First-principles data

[r²SCAN+rVV10] As1 Mn2 Na1 Te1 in I4_1md: ΔE_f = -0.63 eV/atom